Zn2GeO4 (space group Imma); r2SCAN+U; volumetric mass density 6.08 g cm⁻³; E_hull (compound itself excluded from the hull) 27 meV per atom [lab value: Zn2GeO4 (R-3): density = 4.823 g/cm³]
HfZnAl (space group Imma); r²SCAN; volumetric mass density 9.07 g cm⁻³; E_hull (compound itself excluded from the hull) -6 meV per atom; crystal binding energy relative to isolated atoms 4.24 eV/atom; density of states at the Fermi energy 0.51 per eV per atom
MgCdSeS (space group Pca21); r²SCAN; volumetric mass density 4.02 g cm⁻³; E_hull (compound itself excluded from the hull) 36 meV per atom; crystal binding energy relative to isolated atoms 3.25 eV/atom
Ag2Au3Zn3 (space group Immm); GGA-PBEsol; volumetric mass density 13.29 g cm⁻³; E_hull (compound itself excluded from the hull) 18 meV per atom; density of states at the Fermi energy 0.28 per eV per atom
Ag2CuCoO4 (space group P2/m); r²SCAN; volumetric mass density 7.41 g cm⁻³; E_hull (compound itself excluded from the hull) 0 meV per atom; crystal binding energy relative to isolated atoms 3.97 eV/atom
Fe3GaSi2 (space group P6/mmm); r²SCAN; volumetric mass density 6.02 g cm⁻³; E_hull (compound itself excluded from the hull) 13 meV per atom; crystal binding energy relative to isolated atoms 4.57 eV/atom; density of states at the Fermi energy 0.26 per eV per atom
Sc2V3O8 (space group Cmc21); r²SCAN; volumetric mass density 4.22 g cm⁻³; E_hull (compound itself excluded from the hull) 58 meV per atom; crystal binding energy relative to isolated atoms 6.52 eV/atom
CdSc2O2 (space group I4/mmm); r²SCAN; volumetric mass density 5.06 g cm⁻³; E_hull (compound itself excluded from the hull) 149 meV per atom; crystal binding energy relative to isolated atoms 5.48 eV/atom; density of states at the Fermi energy 0.22 per eV per atom
MoGa12 (space group Im-3m); r²SCAN; volumetric mass density 6.73 g cm⁻³; E_hull (compound itself excluded from the hull) 28 meV per atom; crystal binding energy relative to isolated atoms 3.09 eV/atom; density of states at the Fermi energy 0.14 per eV per atom
ThRe2Si2 (space group Imma); r²SCAN; volumetric mass density 12.26 g cm⁻³; E_hull (compound itself excluded from the hull) -15 meV per atom; crystal binding energy relative to isolated atoms 6.61 eV/atom; density of states at the Fermi energy 0.38 per eV per atom
Zn2TiO4 (space group C2/m); r²SCAN; volumetric mass density 5.12 g cm⁻³; E_hull (compound itself excluded from the hull) 72 meV per atom; crystal binding energy relative to isolated atoms 5.01 eV/atom [lab value: Zn2TiO4 (spinel, Fd-3m): density = 5.32 g/cm³ (X-ray density)]
scheelite-type SrMoO4; r2SCAN+rVV10; volumetric mass density 4.76 g cm⁻³; E_hull (compound itself excluded from the hull) -245 meV per atom; crystal binding energy relative to isolated atoms 6.01 eV/atom [lab value: density = 4.662 g/cm³ (scheelite)]
BaCaCu2O4 (space group P4/mmm); r2SCAN+U; volumetric mass density 5.74 g cm⁻³; E_hull (compound itself excluded from the hull) 36 meV per atom
TiWSe (space group P4/nmm); r²SCAN; volumetric mass density 9.56 g cm⁻³; E_hull (compound itself excluded from the hull) 112 meV per atom; crystal binding energy relative to isolated atoms 5.80 eV/atom; density of states at the Fermi energy 0.55 per eV per atom
Ca2Mn3O8 (space group C2/m); r2SCAN+U; volumetric mass density 4.13 g cm⁻³; E_hull (compound itself excluded from the hull) -53 meV per atom
Li5YS4 (space group C2/m); r2SCAN+rVV10; volumetric mass density 2.43 g cm⁻³; E_hull (compound itself excluded from the hull) 16 meV per atom; crystal binding energy relative to isolated atoms 4.22 eV/atom